Simulation summary

* Au1 Cu1 Pd4 Sn4 in Pm, +2.4% [010] uniaxial strain: DFT-r2SCAN lattice constant a 5.511 Å, lattice constant b 4.565 Å, lattice constant c 7.583 Å, density 10.11 g/cm³, mean distance to the nearest neighbour 2.651 Å, shortest distance from Pd to its first shell of neighbours 2.568 Å